DFT results

Within MS2, RbBa2P5O15 (Pc) is found to have a computed smallest direct gap of 5.81 eV.